{"formula": "Sc-substituted polar orthorhombic HfO2 with Sc on 6.25% of cation sites and 1.56% of the O sites vacant to compensate it", "case": "in-plane lattice fixed to the polar phase's (001) plane at 0% biaxial strain, most stable orientation of this phase, one Hf30Sc2O63 special quasirandom structure", "xc": "PBEsol", "remark": "not checked against measurements", "film energy relative to the polar orthorhombic phase (Pca2_1) film [meV per formula unit]": 0.0}
{"formula": "gaseous GaCl2(NSi2H6)", "case": "name: dichloro(disilylamido)gallium", "xc": "binary-encounter-Bethe (BEB) theory on G0W0 levels//ωB97X-D3(BJ)", "remark": "not checked against measurements", "12 eV total electron ionisation (EI) cross-section [Å²]": 0.193, "15 eV total electron ionisation (EI) cross-section [Å²]": 2.61, "20 eV total electron ionisation (EI) cross-section [Å²]": 7.54, "30 eV total electron ionisation (EI) cross-section [Å²]": 14.0, "50 eV total electron ionisation (EI) cross-section [Å²]": 18.7, "70 eV total electron ionisation (EI) cross-section [Å²]": 19.4}
{"formula": "elementary step SiH3CH3* → CH3* + SiH3* over the Si termination of NbSi2(10-12) in the presence of preadsorbed chlorine (9.1 atoms/nm²)", "case": "surface cell area 1.53 nm²", "xc": "optB88-vdW//rev-vdW-DF2", "remark": "the same calculation in rev-vdW-DF2 missed its lab check on clean surfaces' barriers; the layer has a lower arrangement that the search missed; the surface itself rearranges; the layer rearranges into a lower form than its reference; the search may have missed a lower arrangement of the layer; may include a further rebuilding of the surface; only an estimate, as no saddle converged", "ETS relative to the gas-phase reactant [eV]": 1.20}
{"formula": "clean GaN(10-10) surface", "case": "surface Ga atom (bonded to 3 N, and to Cl of the adsorbate; level with the adsorbate-free surface's top heavy atom; one of 2 alike) beside intact adsorbed AlCl3, surface coverage 1.01 nm⁻²", "xc": "r2SCAN ΔSCF on r2SCAN+rVV10 geometries", "remark": "its lab check passed, but had no case like this; at best metastable, as a reacted form is lower", "XPS chemical shift of Ga 2p3/2 from the substrate component [eV]": 0.31, "Ga 2p3/2 initial-state shift vs. the substrate line [eV]": 0.17, "final-state component of the Ga 2p3/2 CLS (referenced to the substrate line) [eV]": 0.14}
{"formula": "breaking of the Sc-O bond by HCl(aq) in scandium silicate modeled as the cluster Sc(OH)2(H2O)-OSi(OH)3", "case": "pathway with the new ligand coordinating to the metal first, 3 additional explicit waters, preformed etchant complex at 1 mol/L", "xc": "LC-ωPBE-D3(BJ)/SMD//B3LYP-D4", "remark": "this method missed its lab check; includes the metal's uptake of water; the metal may hold too few waters; forms with a further bridge, which can be much lower, were left out", "Gibbs free energy of the product complex relative to the separated reactants at 25 °C [kJ/mol]": -69.6}
{"formula": "In-substituted wurtzite GaN (8.33% cation-site substitution)", "case": "(0001) film, εxx = εyy = +1%, single SQS cell (Ga44In4N48), lowest unconstrained switching pathway found, 48 f.u. switched", "xc": "PBEsol", "remark": "not checked against measurements", "ferroelectric switching barrier [meV per formula unit]": 105.6}
{"formula": "titanium mononitride", "sg": "Fm-3m", "case": "ordered alloy with Zr substituting for 1 of 8 Ti atoms, neutral Ti7ZrN8 cell of symmetry Fm-3m, in tension along [100], other stresses relaxed", "xc": "r2SCAN", "true stress at 15% tensile strain [GPa]": 32.6, "true stress at 17.5% tensile strain [GPa]": 31.9, "true stress at 20% tensile strain [GPa]": 30.8}
{"formula": "amorphous In-Ga oxide (In:Ga = 3:1)", "case": "O atom (neighbours Ga at 1.93 Å (which has 4 O), In at 2.11 Å (5 O), In at 2.21 Å (6 O), In at 2.24 Å (6 O)), defect-free, quenched sample 5, 1 eV broadening, energy scale calibrated to ZnO's measured peak", "xc": "r2SCAN with a full core hole", "remark": "such values missed their lab check; a learned potential made the glass", "O K-edge onset energy (σ = 0.25 Mb) [eV]": 532.37, "O K-edge absorption centroid position in the 528–548 eV window [eV]": 538.28, "O K-edge XAS peak position (1st of 2 peaks) [eV]": 533.8, "hν at the 2nd of 2 O K-edge absorption maxima [eV]": 538.9}